Relaxed structures from a DFT study of the aqueous equilibrium [Mn(C6H6O7)(H2O)3] + H2O ⇌ [Mn(C6H5O7)(H2O)4]⁻ + H⁺; ligand, in any protonation state: citrate

They can include metastable forms and fragments. Learned potentials proposed many of the starting structures.

A dissolved species (6 C, 16 H, 1 Mn and 12 O atoms, sextet), relaxed in B3LYP-D4 in a continuum of water:
35
pbc="F F F"
Mn 0.813 0.027 2.225
O -1.605 1.858 -2.165
C -1.102 0.53 -2.128
C -1.24 -0.03 -3.565
C -1.055 -1.52 -3.81
O -0.045 -2.136 -3.227
O -1.796 -2.134 -4.569
C -1.95 -0.306 -1.127
C -1.633 0.028 0.323
O -0.633 -0.591 0.818
O -2.307 0.884 0.947
C 0.383 0.605 -1.667
O 0.774 1.712 -1.233
O 1.092 -0.443 -1.733
H -0.517 0.491 -4.216
H -2.245 0.229 -3.922
H -1.753 -1.376 -1.274
H -3.005 -0.101 -1.356
O 1.333 2.009 1.369
O 2.346 0.469 3.768
O 2.242 -0.922 0.769
O -0.892 1.096 3.242
O 0.509 -1.832 3.432
H -0.916 2.408 -1.742
H 0.472 -1.507 -2.599
H 1.227 1.963 0.385
H 2.247 2.29 1.524
H 3.058 1.081 3.52
H 2.786 -0.273 4.213
H 3.158 -0.607 0.798
H 1.937 -0.768 -0.159
H -1.302 0.604 3.97
H -1.558 1.082 2.498
H -0.119 -2.463 3.043
H 1.296 -2.357 3.648

A dissolved species (6 C, 12 H, 1 Mn and 10 O atoms, sextet), relaxed in B3LYP-D4 in a continuum of water:
29
pbc="F F F"
Mn -0.299 -1.86 0.009
O 0.967 -0.028 -0.517
C 0.313 1.12 0.052
C 1.373 2.245 0.144
C 0.914 3.679 0.367
O 0.054 3.912 1.336
O 1.363 4.6 -0.304
C -0.819 1.523 -0.907
C -1.902 0.504 -1.286
O -2.877 0.946 -1.927
O -1.771 -0.727 -0.97
C -0.255 0.727 1.449
O -0.39 -0.5 1.704
O -0.57 1.651 2.243
H 1.935 2.236 -0.798
H 2.079 2.003 0.957
H -0.354 1.846 -1.854
H -1.338 2.403 -0.501
O 0.28 -2.971 -1.822
O -1.756 -3.329 0.777
O 1.409 -2.922 0.948
H 1.848 -0.136 -0.119
H -0.24 3.025 1.776
H 1.228 -3.139 -1.953
H -0.031 -2.591 -2.659
H -1.516 -4.269 0.735
H -2.654 -3.274 0.413
H 1.519 -2.794 1.904
H 1.489 -3.879 0.805

A dissolved species (6 C, 14 H, 1 Mn and 11 O atoms, sextet), relaxed in B3LYP-D4 in a continuum of water:
32
pbc="F F F"
Mn 0.959 1.444 0.638
O -0.026 -0.037 -0.623
C -0.958 -0.906 0.03
C -2.399 -0.429 -0.277
C -2.677 -0.137 -1.76
O -3.817 -0.377 -2.214
O -1.725 0.384 -2.433
C -0.748 -2.338 -0.471
C 0.621 -2.906 -0.206
O 0.817 -4.059 -0.843
O 1.472 -2.418 0.521
C -0.764 -0.8 1.567
O -0.117 0.211 1.998
O -1.294 -1.665 2.285
H -2.571 0.522 0.256
H -3.123 -1.158 0.103
H -0.935 -2.389 -1.555
H -1.475 -3.019 -0.001
O 2.684 0.056 0.924
O 2.068 2.315 -1.086
O 1.688 2.88 2.154
O -0.651 2.934 0.17
H 1.988 3.746 1.83
H 3.433 0.149 0.316
H 1.543 2.858 -1.697
H -1.079 3.345 0.939
H 2.394 2.568 2.743
H 2.544 1.684 -1.65
H -1.376 2.535 -0.34
H -0.506 0.263 -1.467
H 2.326 -0.847 0.773
H 1.703 -4.411 -0.627

A dissolved species (6 C, 12 H, 1 Mn and 10 O atoms, sextet), relaxed in B3LYP-D4 in a continuum of water:
29
pbc="F F F"
Mn -0.351 -1.88 -0.185
O 0.943 -0.019 -0.501
C 0.3 1.069 0.185
C 1.373 2.162 0.412
C 0.929 3.57 0.782
O 0.064 3.712 1.765
O 1.394 4.551 0.214
C -0.816 1.592 -0.734
C -1.908 0.635 -1.231
O -2.866 1.156 -1.837
O -1.801 -0.624 -1.04
C -0.288 0.535 1.527
O -0.442 -0.71 1.647
O -0.596 1.372 2.414
H 1.948 2.247 -0.519
H 2.064 1.824 1.204
H -0.337 2.012 -1.634
H -1.329 2.428 -0.237
O 0.139 -2.8 -2.143
O -1.774 -3.415 0.502
O 1.346 -3.086 0.598
H 1.812 -0.193 -0.101
H -0.245 2.789 2.106
H 1.058 -3.066 -2.307
H -0.125 -2.289 -2.925
H -2.71 -3.267 0.29
H -1.595 -4.336 0.251
H 1.682 -2.804 1.465
H 2.132 -3.165 0.033

A dissolved species with 12 outer waters (6 C, 36 H, 1 Mn and 22 O atoms, sextet), relaxed in B3LYP-D4 in a continuum of water:
65
pbc="F F F"
Mn -0.351 -0.074 -0.408
O 1.01 1.715 -0.675
C 0.55 2.78 0.155
C 1.742 3.748 0.357
C 1.481 5.149 0.889
O 0.765 5.27 1.989
O 1.956 6.138 0.344
C -0.605 3.481 -0.584
C -1.81 2.656 -1.043
O -2.837 3.294 -1.371
O -1.736 1.386 -1.132
C 0.034 2.19 1.5
O -0.318 0.975 1.496
O -0.041 2.935 2.506
H 2.227 3.865 -0.62
H 2.47 3.275 1.037
H -0.186 3.933 -1.499
H -0.988 4.31 0.028
O 0.253 -0.832 -2.425
O -1.905 -1.616 -0.229
O 1.153 -1.54 0.329
H 1.9 1.369 -0.386
H 0.418 4.349 2.288
H 1.142 -0.49 -2.699
H -0.415 -0.486 -3.064
H -1.515 -2.421 -0.647
H -2.759 -1.412 -0.704
H 1.288 -1.627 1.315
H 0.928 -2.421 -0.031
O -1.918 0.291 -3.678
H -2.058 0.728 -2.808
H -2.644 -0.347 -3.751
O -0.192 -5.869 -2.583
H -0.795 -5.93 -3.341
H 0.672 -6.128 -2.94
O 2.753 0.149 -2.94
H 3.363 -0.468 -3.372
H 3.124 0.287 -2.047
O -4.249 -1.038 -1.389
H -4.429 -0.093 -1.631
H -4.425 -1.543 -2.197
O -4.857 1.566 -2.008
H -4.115 2.196 -1.807
H -5.014 1.66 -2.959
O 3.207 0.323 -0.078
H 2.651 -0.484 -0.026
H 3.391 0.527 0.873
O 1.602 -1.474 2.953
H 1.912 -2.275 3.436
H 0.73 -1.216 3.349
O 3.263 0.694 2.629
H 2.699 -0.093 2.832
H 4.083 0.553 3.126
O -0.846 -0.559 3.706
H -1.462 -1.22 3.31
H -0.732 0.108 2.99
O -0.153 -3.396 -1.346
H 0.065 -2.699 -1.999
H -0.163 -4.254 -1.829
O -2.523 -2.333 2.381
H -2.307 -2.109 1.445
H -2.268 -3.263 2.48
O 2.516 -3.702 4.314
H 3.355 -4.03 3.954
H 1.91 -4.456 4.237

A dissolved species with 12 outer waters (6 C, 40 H, 1 Mn and 24 O atoms, sextet), relaxed in B3LYP-D4 in a continuum of water:
71
pbc="F F F"
Mn -0.222 -0.115 1.145
O -1.9 2.257 -4.1
C -1.684 1.288 -3.065
C -1.775 -0.058 -3.816
C -1.446 -1.338 -3.075
O -0.165 -1.592 -2.876
O -2.29 -2.161 -2.736
C -2.782 1.44 -2.001
C -2.557 0.709 -0.69
O -1.48 0.041 -0.569
O -3.42 0.833 0.214
C -0.274 1.589 -2.461
O -0.164 2.636 -1.77
O 0.696 0.817 -2.726
H -1.095 0 -4.68
H -2.801 -0.146 -4.192
H -3.747 1.128 -2.427
H -2.886 2.505 -1.745
O 0.267 2.055 0.971
O 1.342 -0.324 2.735
O 1.436 -0.53 -0.336
O -1.959 0.486 2.415
O -0.641 -2.261 1.599
H -1.956 3.155 -3.704
H 0.344 -0.733 -2.992
H 0.219 2.33 0.031
H 1.196 2.19 1.265
H 1.995 0.41 2.62
H 1.81 -1.174 2.573
H 2.346 -0.222 -0.105
H 1.226 -0.05 -1.164
H -2.215 -0.279 2.984
H -2.664 0.594 1.72
H -0.93 -2.773 0.8
H 0.21 -2.672 1.875
O 2.806 1.849 2.013
H 3.369 1.474 1.29
H 3.367 2.449 2.525
O -1.671 4.733 -2.721
H -1.137 4.104 -2.184
H -2.439 4.944 -2.169
O 3.308 1.796 -2.375
H 2.42 1.406 -2.544
H 3.083 2.699 -2.052
O -2.096 -1.786 3.958
H -1.641 -2.164 3.175
H -1.362 -1.432 4.508
O 3.912 0.569 -0.074
H 3.806 1.024 -0.958
H 4.735 0.059 -0.114
O 1.667 -3.239 -0.629
H 2.307 -3.488 -1.313
H 1.609 -2.252 -0.66
O -1.08 -3.702 -0.657
H -0.113 -3.636 -0.832
H -1.518 -3.233 -1.401
O 2.137 4.129 -1.41
H 2.258 4.211 -0.452
H 1.306 3.608 -1.514
O -0.99 2.098 4.518
H -0.579 1.315 4.937
H -1.399 1.712 3.716
O 0.067 -0.47 5.165
H 0.639 -0.786 5.879
H 0.631 -0.444 4.355
O 1.999 -2.93 2.089
H 2.364 -3.658 2.614
H 2.095 -3.19 1.143
O -1.928 -6.263 -0.071
H -2.333 -6.196 0.806
H -1.635 -5.345 -0.282
